{"compound": "Tl3Ge", "space_group": "P63/mmc", "method": "PET-OMAD-S (machine-learned potential)", "volume [Å³ per atom]": 26}